Calculated properties

Al3As4In3P2 (P3m1, #156), -0.75% biaxial strain in the (0001) plane; DFT (PBEsol); hole effective mass (harmonic mean over directions): 0.146 mₑ; strain energy: 1.241 meV atom⁻¹; mean in-plane stress σ_∥ (positive = tensile): -1.067 GPa
ordered KBr0.8I0.2 (C2/m, #12); OFR2 (remark: doubtful); hole effective mass (harmonic mean over directions): 1.756 mₑ
Y2ScNbO7 (Cmcm); DFT (PBEsol); hole effective mass (harmonic mean over directions): 2.820 mₑ
β-O; MS1; hole effective mass (harmonic mean over directions): 4.359 mₑ; highest spin magnetic moment among all atomic sites: 0.825 μ_B
As3B7Sb4 (R3, #146), -3.6% biaxial strain in the (0001) plane, other dimensions held; GLLB-SC; hole effective mass (harmonic mean over directions): 0.246 mₑ
Ag2CdS2Se2Si (C2, #5), +1.6% biaxial strain in the (001) plane; TASK; hole effective mass (harmonic mean over directions): 0.940 mₑ; median optical transition energy: 6.673 eV
ordered RbMg0.5Cd0.5F3 (Fm-3m, #225), -1% biaxial strain in the (001) plane; PBEsol+D3 (remark: doubtful); hole effective mass (harmonic mean over directions): 2.748 mₑ
Ca5Se6Sr (C2/m, #12); DFT (PBEsol); hole effective mass (harmonic mean over directions): 0.379 mₑ